Simulation summary

vdW-DF2 predicts that Ti₄Mn₁₆AlGa₃ (P4̄3m, cubic) (remark: doubtful: it includes the strain energy of another functional's geometry) has an energy relative to the composition-weighted average of TiMn₄Al and TiMn₄Ga in their F4̄3m forms of -25.44 meV atom⁻¹.

vdW-DF2 gives Ti₄Mn₁₆Al₃Ga (P4̄3m, cubic) (remark: doubtful: it includes the strain energy of another functional's geometry) an energy relative to the composition-weighted average of TiMn₄Al and TiMn₄Ga in their F4̄3m forms of -0.256 meV atom⁻¹.